Computed values

MACE-MPA-0 (machine-learned potential) gives a neutral vacancy on the Nb sublattice (V_Nb) (next to 1 Ir, 12 Mn and 3 Nb) in trigonal Nb3Mn8Ir (space group P3m1) (vs. pure elements, 36 atoms/cell) a defect formation energy of 3.6 eV.